Task: estimate the r2SCAN result for the recoil ejection of F from the surface of reconstructed amorphous Al2O3 with F (kick along the outward normal to the F atom, which has 1 F-Al bond to the surface and is outermost, 1.11 nm² cell at 0 K) (remark: a learned potential made the glass).
Answer: F–Al distance (bond to the surface, before recoil) 1.65 angstrom, pre-recoil Bader charge QB of the F that receives the kick -0.85 e and avg. Bader charge (bonded Al neighbors, pre-kick) 2.48 e